Task: estimate the r2SCAN+rVV10 with HSE06 band edges result for the Tb self-interstitial in orthorhombic Tb2BaS4 (space group Pnma, #62) (in the growth that favours it most) (remark: further charges may be stable).
Answer: defect formation energy at mid-gap 0.47 eV